Computed values

LaGa2 [P6/mmm], r2SCAN structure; r²SCAN + Boltzmann transport with a constant mean free path (remark: not checked against measurements; the lattice has imaginary phonons at 295 K in one or more functionals); transverse orbital magnetoresistance Δρ/ρ at Bλ = 100 T nm (averaged over three axes) 0.66 %; transverse orbital magnetoresistance Δρ/ρ at Bλ = 1000 T nm (averaged over three axes) 25 %; orbital magnetoresistance with field parallel to current (average of three axes, B times mean free path = 100 T nm) 0.22 %; orbital magnetoresistance with field parallel to current (average of three axes, B times mean free path = 1000 T nm) 12 %
InGaZnO4 (amorphous, low density, 4.75 g/cm³), O atom (bonded to 2 Ga and 1 Zn; 3.52 Å from the defect) at an O vacancy (charge +2; the missing O was bonded to 1 In, 1 Ga and 1 Zn; nearest metals In at 2.4 Å, Zn at 2.5 Å, Ga at 3.0 Å, Ga at 3.4 Å and Zn at 3.8 Å); HSE06 on r²SCAN geometries (remark: such values missed their lab check; a learned potential made the glass; includes a lasting rearrangement of the glass); ¹⁷O quadrupolar coupling constant C_Q 6.06 MHz